{"formula": "6-cation-layer rutile (P42/mnm) TiO2(100) slab in vacuum", "case": "(2×2) surface cell of 54 Å², 3 HCl adsorbed per side", "xc": "r2SCAN+rVV10", "remark": "not checked against measurements; these methods wrongly put other TiO2 phases below rutile", "formation energy from bulk rutile (P42/mnm) and free HCl molecules at 0 K [meV per cation]": 74.1}